DFT results

Task: estimate the r2SCAN result for the (31-3) surface of Ga3BN4 (space group Cm).
Answer: surface energy per unit area 1.39 J/m²

Task: estimate the Boltzmann equation in r2SCAN result for GaTaO4 (space group No. 12).
Answer: ratio of coherence conductivity κc to total lattice thermal conductivity κL at 300 K (BTE with the r2SCAN functional) 4.70 %, lattice thermal conductivity anisotropy ratio κ_max/κ_min at 300 K (BTE, r2SCAN) 1.59, lattice thermal conductivity along the least conductive direction at 300 K (r2SCAN) 7.20 W m⁻¹ K⁻¹, ⟨Γ/ω⟩ (phonon BTE, r2SCAN, 300 K) 2.32 % and average κL at 300 K (BTE, r2SCAN) 9.02 W m⁻¹ K⁻¹

Task: estimate the Boltzmann equation in r2SCAN, with Ni's mass set to 28 result for half-Heusler LuNiSb (space group No. 216) (temperature: 300, mass of: Ni, mass: 28.0).
Answer: wave-like tunneling fraction of the lattice thermal conductivity at 300 K from the Boltzmann transport equation in r2SCAN with the mass of one element altered 0.24 %, r2SCAN BTE 4ph share of heat-carrying phonon scattering at T = 300 K with mass substitution on one element 6.4 %, phonon mean free path at 50% cumulative lattice thermal conductivity at 300 K (BTE, r2SCAN, one element's mass changed) 108.9 nm, BTE-calculated LTC along the a axis at 300 K using r2SCAN with one element assigned a different mass 18.91 W m⁻¹ K⁻¹, phonon thermal conductivity along the b axis at T = 300 K from r²SCAN Boltzmann transport calculations with the mass of one atomic species modified 18.91 W m⁻¹ K⁻¹ and lattice thermal conductivity along the c axis at 300 K (BTE, r2SCAN, one element's mass modified) 18.91 W m⁻¹ K⁻¹

Task: estimate the r2SCAN+U result for YCr(BO3)2 (space group R-3) (remark: without scattering by spins).
Answer: lattice thermal conductivity along the a axis at 300 K from the Boltzmann transport equation with r2SCAN+U 12.99 W m⁻¹ K⁻¹, lattice thermal conductivity along the b axis at 300 K (BTE, r2SCAN+U) 12.99 W m⁻¹ K⁻¹, c-axis lattice thermal conductivity at 300 K from the Boltzmann transport equation with r2SCAN+U 10.69 W m⁻¹ K⁻¹, largest principal value of the r2SCAN+U BTE lattice thermal conductivity tensor at 300 K 12.99 W m⁻¹ K⁻¹ and average lattice thermal conductivity of the isotopically pure crystal at 300 K (BTE, r2SCAN+U) 12.33 W m⁻¹ K⁻¹

Task: estimate the r2SCAN+rVV10 result for Sc3AlO6 (space group R-3).
Answer: E_f -3.78 eV atom⁻¹

Task: estimate the r2SCAN+D4 result for telluronevskite (Bi3TeSe2) (space group P-3m1).
Answer: bulk modulus B0 32 GPa

Task: estimate the r2SCAN+rVV10 result for Zr3GeSi (space group No. 65).
Answer: E_f -0.93 eV atom⁻¹

Task: estimate the a learned potential, harmonic, on a structure that the potential relaxed and DFT didn't result for SrZn2Sb2 (space group No. 164).
Answer: minimum optical mode frequency at Γ from a machine-learning force field (MLFF, imaginary modes negative) 48 1/cm, ML-potential frequency of the top Gamma-point phonon excluding the LO shift 175 1/cm, lowest phonon frequency at cell-doubling wavevectors from a machine-learning potential (negative if imaginary) 16 1/cm, wavenumber of the largest imaginary mode from a machine-learned force field (written as negative, 0 if absent) 0 1/cm, upper limit of the phonon spectrum predicted by an ML potential 191 1/cm and first moment of the normalised phonon DOS from a machine-learned potential 117 1/cm